Computed values

Formula	Symmetry	System	Method	Result
Pd$_6$Ge$_2$Si	No. 174	-3.6% biaxial (0001) strain at constant perpendicular cell length	r2SCAN	density of states within about 0.2 eV of the Fermi level 0.190 states/eV per atom; energy relative to the unstrained cell 51.19 meV/atom; mean in-plane stress, positive in tension -16.93 GPa
corundum-type titanium sesquioxide	No. 167	-	GFN1-xTB (tight binding)	density of states within about 0.2 eV of the Fermi level 1.798 states/eV per atom